DFT results

Crystal & System & Method & Remark & s-orbital spin population in the atom's PAW sphere [electrons] & p-electron spin moment of the atom within its PAW sphere [electrons] & d-orbital spin population in the atom's PAW sphere [electrons] \\
\hline
low-density a-InGaZnO$_4$ (ρ = 5.24 g/cm³) & Ga atom (neighbours O at 1.80, 1.83, 1.85 and 1.86 Å; nearest metal In at 2.98 Å; 4.4 Å from the defect) at an O vacancy (charge +1; the missing O was bonded to 2 Ga and 1 Zn; nearest metals Ga at 1.8 Å, Zn at 2.1 Å, Ga at 2.7 Å, Zn at 3.1 Å and Zn at 3.6 Å) & LAK on r2SCAN geometries & a learned potential made the glass; this form is never the stable one in HSE06 & 0.003 & 0.003 & 0.001 \\